First-principles data

| Crystal | Theory | Remark | Decadic logarithm of the forward rate coefficient in s⁻¹ at 200 °C | Decadic logarithm of the forward rate coefficient in s⁻¹ at 300 °C | Decadic logarithm of the forward rate coefficient in s⁻¹ at 400 °C | log10(k_rev/s⁻¹) at 300 °C |
|---|---|---|---|---|---|---|
| ring opening of adsorbed cyclo[CCCHCHCHCH] to CCHCHCHCHC* on Ru(10-11) | harmonic transition-state theory on r²SCAN+rVV10//rev-vdW-DF2 | the same calculation in rev-vdW-DF2 missed its lab check on barriers | 0.1 | 2.5 | 4.1 | -5.2 |